{"compound": "(2×2)-O/Ru(0001) (0.25 ML, hcp hollow)", "system": "C atom (bonded to 3 H, and to Ru of the surface) of intact adsorbed AlMe3, adsorption density 0.99 nm⁻²", "method": "r²SCAN+rVV10", "remark": "partly dissociated, with a bond stretched by over 18%; at best metastable, as a reacted form is lower", "shortest bond length C-H [Å]": 1.09, "longest bond length C-H [Å]": 1.11, "bond length C-Ru (to the surface) [Å]": 2.22, "height above the adsorbate-free surface's top heavy atom [Å]": 1.1}